First-principles data

Compound	Space group	Case	Method	Result
Li2Cu2TiS4	I-42m	(001) surface, 11.2 Å film	r2SCAN+rVV10	surface formation energy 0.56 J m⁻²
ZrRhAu	I4mm	point defect Mn_Rh, 1-in-9 replacement	DFT (r2SCAN)	substitution energy E_sub 0.53 eV
CoNiCu2	P3m1	-	SevenNet-l3i5 (machine-learned potential)	c44 43.97 GPa; Poisson's ratio (Voigt–Reuss–Hill average) 0.363
TiTa2W8	C2/m	-	hybrid DFT (HSE06)	N(E) within ~0.4 eV of EF 0.457 states/eV per atom